First-principles data

1. W2Ti2S3Se5 in Pm, no. 6: PBE+D3(BJ) mean distance between the titanium site and the 6 closest atoms 2.510 Å
2. Ba2LaTaO6 (barium lanthanum tantalum oxide) in R-3, no. 148: PBE (remark: doubtful: the cell is unstable against strain in DFT) elastic stiffness coefficient c11 163.5 GPa, elastic stiffness coefficient c12 129.3 GPa, elastic stiffness coefficient c13 85.07 GPa, elastic stiffness coefficient c33 166.9 GPa, elastic stiffness coefficient c44 4.09 GPa
3. VHf2TaO8 (vanadium hafnium tantalum oxide) in P2/m, no. 10: LDA magnetic moment 0.2 μ_B/atom
4. FeNbSe4 in Cm, +1% biaxial strain in the (100) plane: LDA (remark: doubtful: it includes the strain energy of another functional's geometry) energy difference ΔE with respect to the unstrained lattice 3.516 meV per atom
5. HfMoCo2Si2 in Pmc21: SevenNet-0 (machine-learned potential) isotropic shear modulus μ (Hill approximation) 58.04 GPa, VRH Young's modulus 160.2 GPa
6. Ag4Br3Cl in Pm-3m, no. 221: PBEsol+D3 mean atomic volume 21 Å3/atom
7. ZrI4 (zirconium iodide) in C2/c, no. 15, ε_biax = -2.25% in the (001) plane, all other strains zero: PBE+D3(BJ) calculated E_g^dir 1.605 eV
8. ScFe7O12 (scandium iron oxide) in Cm, no. 8: PBE+U magnetic moment 0.2 μ_B/atom
9. YRe2FeO8 in P2/c: r2SCAN maximum site-projected spin moment 3.690 μB
10. cubic GaAs, under uniaxial strain of +1.6% in the [110] direction: r²SCAN0 calculated band gap 1.8 eV; vs expt.: unstrained GaAs (F-43m): band gap = 1.43 eV (bulk)
11. MgCdZnO3 in Imm2, +3% uniaxial strain along [100], other dimensions held: WC calculated band gap 0.7 eV
12. BiIn2SbTe6 in R3m, no. 160, (001) plane strained biaxially by +1%: PBE+D3(BJ) out-of-plane strain ε_⊥ for the (001) orientation -1.369 %
13. Pt4S3Se5 in P3m1, no. 156, (0001) plane strained biaxially by -2.4%: r²SCAN+D3(BJ) a-axis lattice constant 3.569 Å, c-axis length 21.99 Å, density 8.701 g/cc, average nearest-neighbor distance 2.446 Å, minimum first-shell coordination distance d_min of Se 2.476 Å, maximum distance from Se to its first-shell neighbors 2.486 Å
14. ε-TaN in P-62m, no. 189, (0001) plane strained biaxially by -3%: PET-OMAD-S (machine-learned potential) energy difference ΔE with respect to the unstrained lattice 41.51 meV per atom, mean in-plane normal stress in the tension-positive convention -20.92 GPa
15. Ca2ZrTiO6 (calcium zirconium titanium oxide) in I4/m, no. 87: r2SCAN (remark: doubtful) conduction-band effective mass 1.02 mₑ
16. PbGe in P63/mmc, at 4.5 GPa: PBEsol (remark: doubtful) average electron speed at the Fermi level 9.195 10⁵ m/s
17. CuAu-type InGaAs2: LDA a-axis lattice constant 4.111 Å, c-axis length 5.851 Å, density 5.615 g/cc, average nearest-neighbor distance 2.491 Å
18. Mg-Lu-Pd-Zn compound MgLu4Pd2Zn in R-3m, no. 166: WC average DOS within approximately ±0.2 eV of the Fermi level 0.535 states/eV per atom
19. ZrTi4Nb3N8 (zirconium titanium niobium nitride) in R3m, no. 160, under uniaxial strain of +1% in the [0001] direction: LDA mean atomic volume 10 Å3/atom
20. γ-MoC in P-6m2: PBEsol density 8.841 g/cc, average nearest-neighbor distance 2.179 Å, a-axis lattice constant 2.890 Å, c-axis length 2.805 Å, mean distance between the molybdenum site and the 6 closest atoms 2.179 Å; vs expt.: density = 8.65 g/cm³ (γ, hexagonal), a = 2.9, c = 2.81 Å (simple hexagonal)
21. MgSb2O6 in P42/mnm, no. 136: SCAN harmonic mean of the directional hole effective masses 1.502 mₑ
22. TiMoSe2Te2 in P-6m2, no. 187: optB88-vdW mean atomic volume 25 Å3/atom
23. PbSi3C2Ge2 in Pmm2, no. 25: GFN1-xTB (tight binding) lowest optical phonon frequency at Γ (imaginary shown as negative) 42.76 cm⁻¹
24. CaPbZr2O6 (calcium lead zirconium oxide) in Pmm2, no. 25: r2SCAN calculated E_g^dir 3.788 eV
25. Zn2GeSiN4 in Pc, no. 7: PBEsol conduction-band effective mass 0.26 mₑ
26. OsGe (osmium germanide) in P213, no. 198, ε_biax = +1.6% in the (111) plane, all other strains zero: PBEsol energy difference ΔE with respect to the unstrained lattice 10.97 meV per atom, mean in-plane normal stress in the tension-positive convention 7.268 GPa
27. Sn3GeO8 in Cmmm, no. 65: LDA (remark: doubtful: it includes the strain energy of another functional's geometry) enthalpy of formation -2.0 eV/atom
28. SnSSe in P-3m1, no. 164: PBE+D3(BJ) a-axis lattice constant 3.755 Å, c-axis length 11.81 Å, density 5.290 g/cc, average nearest-neighbor distance 2.642 Å, minimum first-shell coordination distance d_min of Se 2.703 Å, maximum distance from Se to its first-shell neighbors 2.703 Å; vs expt.: a = 3.716 Å (CdI2 type (C6))
29. BaSr2Ru3O9 in P4/mmm: optB88-vdW magnetic moment 0.3 μ_B/atom
30. LiY2Al in Fm-3m: PBEsol average DOS within approximately ±0.2 eV of the Fermi level 0.858 states/eV per atom, average electron speed at the Fermi level 2.326 10⁵ m/s, free-carrier plasma energy averaged over all directions 2.216 eV, orientation-averaged ρλ product 24.89 10⁻¹⁶ Ω m²
31. CdTe (cadmium telluride) in P6422, no. 181, under uniaxial strain of +1% in the [0001] direction: PBE energy difference ΔE with respect to the unstrained lattice 0.420 meV per atom, uniaxial normal stress (compression negative) 0.407 GPa
32. MnS in P63/mmc: PBE (remark: not the ground state) magnetic moment 2.1 μ_B/atom